Simulation summary

1. TiWAsP in Imm2, (010)-oriented surface, 8.3 Å slab: PET-OMAD-S (machine-learned potential) specific surface energy 2.31 J/m²
2. chromium platinum selenide CrPt3Se8 in P2/m, two-dimensional structure, 1L nanosheet: rev-vdW-DF2 magnetic moment 0.21 μB per atom
3. ordered CdS0.4Se0.4Te0.2 in Imm2, (100)-oriented surface, 8.6 Å slab: r2SCAN ionisation energy 5.99 eV
4. ordered In0.5Ga0.5Se0.5Te0.5 in P3m1, N incorporated on the Se sublattice (N_Se) (next to 3 In), substitution level 1/8: LDA (remark: doubtful) total spin moment m_s of the cell 0.319 Bohr magnetons, largest local spin magnetic moment μ_spin 0.084 Bohr magnetons
5. ordered Na2MgSe0.5S1.5 in Fmm2: PBEsol static dielectric constant ε_0 6.8
6. zirconium tin telluride ZrSnTe4 in P2/m, two-dimensional structure, number of layers: 2: rev-vdW-DF2 energy of cleavage 0.36 J/m²
7. In2GaAl3P3N3 in Cm: PBE conduction-band effective mass 0.15 m₀
8. tetragonal caesium superoxide in I4/mmm: PBEsol (remark: doubtful) N(E) within ~0.4 eV of E_F 1.282 states/eV per atom
9. silver copper chloride AgCu2Cl3 in I-4m2, (100)-oriented surface, 5.7 Å slab: PBEsol specific surface energy 0.03 J/m²
10. Y4O4TeSe in Cmmm: PBEsol (remark: doubtful) conduction-band effective mass 2.34 m₀
11. magnesium zinc oxide Mg2ZnO3 in P-3m1, neutral antisite Mg on the Zn sublattice (Mg_Zn), 24-site supercell, all Δμ = 0 relative to the elemental phases: PBE+D3(BJ) formation energy E_f -3.08 eV
12. GaAlN2 in Cm, (010) surface, 6.3 Å film: r2SCAN conduction band minimum below the vacuum level 3.45 eV
13. wolfram (W) in Im-3m, (111)-oriented surface, 5.5 Å slab: optB86b-vdW N(E) within ~0.2 eV of E_F 0.838 states/eV per atom
14. FeB-type titanium monosilicide in Pnma: BLYP (remark: doubtful: it includes the strain energy of another functional's geometry) E_f -0.52 eV per atom [observed: formation enthalpy -159 kJ/mol]
15. intermetallic IrCo in R-3m: PBE (remark: not the ground state) magnetic moment 0.83 μB per atom
16. hexagonal diamond elemental silicon, (10-10)-oriented surface, hydrogen-terminated film, 6.6 Å thick: PBEsol ionisation energy 4.65 eV